{"compound": "amorphous phase of In-Ga-Zn-O with 10:1:1 cation stoichiometry", "system": "O atom (neighbours In at 2.19 Å (which has 6 O), In at 2.20 Å (5 O), In at 2.25 Å (6 O)), no defects, quench #4", "method": "HSE06 ΔSCF on r2SCAN geometries", "remark": "not checked against measurements; a learned potential made the glass", "O 1s core-level binding energy shift relative to the O average in the defect-free film [eV]": -0.24}
{"compound": "amorphous Ga-Zn-O with Ga:Zn = 1:1", "system": "O atom (neighbours Ga at 1.84 Å (which has 4 O), Ga at 1.96 Å (5 O), Zn at 2.02 Å (4 O); 1.92 Å from the defect) at an O vacancy (charge +2; the missing O was bonded to 2 Ga and 1 Zn; nearest metals Ga at 1.9 Å, Ga at 2.0 Å, Zn at 2.2 Å, Zn at 3.1 Å and Ga at 3.2 Å)", "method": "r2SCAN ΔSCF", "remark": "not checked against measurements; a learned potential made the glass; without the cell's charged background, about 0.2 eV higher per unit of positive charge", "O 1s core-level binding energy shift relative to the O average in the defect-free film [eV]": 0.25}
{"compound": "β-Si3N4 (0001) with surface densities of 6.0 nm⁻² for NH2 and 6.0 nm⁻² for NH", "system": "O atom (in C8H11O2Si; bonded to C and Si; one of 2 alike) of the adsorbed product of the step N-H* + SiPh(OMe)3 → N-SiPh(OMe)2* + MeOH, areal coverage of 0.67 per square nanometer", "method": "PBEsol ΔSCF on r2SCAN+rVV10 geometries", "remark": "not checked against measurements; the product may have lower forms", "core-level O 1s binding-energy shift (relative to O bonded to C and Si in gaseous SiPh(OMe)3) [eV]": -1.41}
{"compound": "amorphous phase of In-Ga-Zn-O with 1:1:2 cation stoichiometry", "system": "O atom (of a hydroxyl; neighbours Ga at 1.95 Å (which has 4 O), Zn at 2.01 Å (4 O), In at 2.35 Å (5 O); H at 0.981 Å; 0.98 Å from the defect) at interstitial H (charge +1; as a hydroxyl; nearest metals Ga at 2.5 Å, Zn at 2.6 Å, Zn at 2.6 Å, Ga at 2.7 Å and In at 2.7 Å)", "method": "LAK ΔSCF on r2SCAN geometries", "remark": "a learned potential made the glass; without the cell's charged background, about 0.2 eV higher per unit of positive charge", "O 1s core-level binding energy shift relative to the O average in the defect-free film [eV]": 1.95}